Calculated properties

compound & space group & system & functional & remark & ΔE$_{sub}$ [eV] \\
\hline
MgSiO$_3$ & #44 & substitutional B on the Si site (site 1 of 2), 1 out of 6 & MACE-MPA-0+D3(BJ) (machine-learned potential) & - & 4.24 \\
3R-Ta2CS2 & R-3m & I substituting for S, 1 in 14 & PBE+D3(BJ) & - & 1.02 \\
In3PAs2 & P3m1 & C substituting for P, 1 in 4 & SevenNet-0 (machine-learned potential) & - & 3.50 \\
ordered Ga$_{0.2}$Al$_{0.8}$Sb & #8 & substitutional Hg on the Al site (site 1 of 2), 1 out of 12 & PBEsol & - & 0.78 \\
ordered Zr$_{0.5}$Ti$_{0.5}$N & #166 & substitutional B on the N site (next to 3 Ti and 3 Zr), 1 out of 16 & PBE & - & 2.26 \\
CuBa$_2$HgO$_4$ & #123 & substitutional Bi on the Hg site, 1 out of 4 & r2SCAN & doubtful: it includes the strain energy of another functional's geometry & 0.19 \\
Al2Ir & P4/mmm & Ni substituting for Ir, 1 in 8 & PBEsol & doubtful: it includes the strain energy of another functional's geometry & 0.79 \\
zincblende Si$_{0.5}$Ge$_{0.5}$ & #216 & substitutional Bi on the Si site, 1 out of 27 & r2SCAN & - & 1.66 \\
alpha-ThSi2-type LaSi$_2$ & #141 & substitutional Ga on the Si site, 1 out of 20 & PBEsol & - & -0.13 \\
Te & #152 & substitutional Br, 1 out of 27 & PBEsol+D3(BJ) & doubtful: it includes the strain energy of another functional's geometry & -0.34 \\
ordered W$_{0.5}$Mo$_{0.5}$Al$_5$ & #149 & substitutional Ga on the Al site (site 4 of 5), 1 out of 30 & rSCAN & doubtful: it includes the strain energy of another functional's geometry & 0.44 \\
ZrGe$_3$O$_8$ & #71 & substitutional Bi on the Ge site (site 2 of 2), 1 out of 6 & vdW-DF-cx & doubtful: it includes the strain energy of another functional's geometry & 3.25 \\
Al$_2$GaInO$_6$ & #146 & substitutional Sn on the Ga site, 1 out of 4 & PBE & doubtful & 2.85 \\
AlNb$_6$SiC$_4$ & #187 & substitutional Zn on the Al site, 1 out of 4 & MACE-MPA-0 (machine-learned potential) & - & 0.73 \\
Rh$_2$LiSi$_2$ & #127 & substitutional Sb on the Si site, 1 out of 12 & PBE & - & 1.98 \\
LaNaOSe & #160 & substitutional As on the Se site, 1 out of 13 & optB88-vdW & doubtful: it includes the strain energy of another functional's geometry & 2.88 \\